Computed values

compound	theory	log10 of the forward rate constant in s⁻¹ (200 °C)	log10 of the forward rate constant in s⁻¹ (300 °C)	log10 of the forward rate constant in s⁻¹ (400 °C)	log10 of the backward rate constant in s⁻¹ (300 °C, per site at unit coverages)
dissociation of adsorbed Ru(cyclo[CH2CHCHCHCHCH])(CO)3 into Ru(CO)3* and cyclo[CH2CHCHCHCHCH]* on Ru(10-15)	harmonic transition-state theory on RPBE//rev-vdW-DF2	10.8	11.2	11.5	-2.3